DFT results

C49-titanium disilicide(001), 5.3 Å thin film by LDA → surface energy per unit area 2.03 J/m2
C16 Al2Cu by PBE+D4 → theoretical band gap Eg 0.00 eV [experimental value: band gap 0 eV (Al2Cu type, a metal, no gap)]
rock-salt lead sulfide(110), 6.4 Å thin film by CHGNet 0.3.0 (machine-learned potential) → surface energy per unit area 0.23 J/m2
SrHfBi6 in #123 by LDA → ΔEf -0.21 eV/atom